Computed values

We ran r2SCAN on B33 nickel titanium and found that its Ti phonon band center is 213 1/cm and its Ni phonon band center is 178 1/cm.
When Ag6PdF12 (space group R-3) is calculated with r2SCAN, the ⟨ωph⟩ is 192 1/cm, the Debye temp. (from avg. phonon frequency) is 369 K, the widest phononic band gap is 79 1/cm, the vibrational energy at 0 K is 35.7 meV per atom and the specific heat capacity at constant volume cV (T = 298 K) is 0.439 J/g·K.